compound & system & method & quadrupole coupling eQVzz/h of ⁷³Ge [MHz] & net spin on the atom (in its Voronoi cell) [electrons] \\
\hline
argutite (germanium dioxide) & substitutional Mn on the Ge site (Mn_Ge), charge -1, spin 2, about D2h symmetry, nucleus: Ge with 6 O at 1.85 to 1.93 Å, 2.86 Å from the atom with the most spin, mean of 2 alike & DD-PBE0 on HSE06 geometries & -22.8 & 0.005 \\